Calculated properties

Ge (space group P43212), Pb substituting for Ge (site 1 of 2), 1 in 48 by PET-MAD-S 1.6 (machine-learned potential) -> substitution energy 0.82 eV